La2Ir4GaPb3 (space group No. 115) by DFT (PBEsol) -> compression modulus 127 GPa
C18H10Cl2O2S2 (space group No. 2) by HISS (remark: doubtful) -> electron effective mass 4.68 mₑ
MgAg2SiS2Se2 (space group No. 5) by HSE06 hybrid DFT -> calculated VBM–CBM gap 2.2 eV
B2 PdAl (space group Pm-3m), +1.6% biaxial strain in the (001) plane by HSE06 hybrid DFT -> calculated VBM–CBM gap 0.0 eV
K2CAs2 (space group No. 12) by optB86b-vdW -> atomic volume 30 Å^3/atom
Cd5ZnSSe5 (space group No. 156), -3% biaxial strain in the (0001) plane, other dimensions held by DFT (PBEsol) (remark: doubtful: two programs disagree under PBEsol) -> elastic strain energy 19.58 meV per atom
ZnBiNO (space group P4/nmm), at 12 GPa by r2SCAN meta-GGA -> strong-absorption onset (α = 10 μm⁻¹) 2.337 eV, reflectance R at λ = 589 nm 34.15 %, index of refraction at 589 nm 3.803, imaginary part of the refractive index at 589 nm 0.175, index of refraction at 193 nm 1.841, imaginary part of the refractive index at 193 nm 1.850
YSc2As3 (space group No. 139) by DFT (PBEsol) -> atomic volume 21 Å^3/atom